DFT results

tetragonal VW$_{2}$B$_{2}$ (P4/mbm), neutral Va$_\text{W}$ center, 30-atom simulation cell; r2SCAN; density of states within about 0.4 eV of the Fermi level: 0.388 states/eV per atom
hexagonal Zr$_{2}$V$_{3}$Ir (P6$_{3}$/mmc); r2SCAN; density of states within about 0.4 eV of the Fermi level: 0.946 states/eV per atom
Ta2Rh3 (Fdd2), neutral Rh vacancy (site 1 of 2), 30-atom cell; PBEsol; density of states within about 0.4 eV of the Fermi level: 0.697 states/eV per atom
cubic ZrTiMoIr (F$\bar{4}$3m); r2SCAN+SOC; density of states within about 0.4 eV of the Fermi level: 0.717 states/eV per atom